Computed values

Q: What does r2SCAN on HSE06 geometries give for Cr on Ti's site in rutile TiO2 (P42/mnm) (charge -1, spin 3/2, about D2h symmetry, nucleus: Cr with 6 O at 1.98 to 2.00 Å, part of the defect and with the most spin) (remark: transition-metal guests' couplings missed their lab check; the orbital term is left out, and may be large; in a test radical the isotropic part was over 25% off the all-electron value)?
A: The isotropic ⁵³Cr hyperfine coupling a is 27.4 MHz and the axial ⁵³Cr hyperfine coupling b (A∥ = a + 2b) is 0.70 MHz.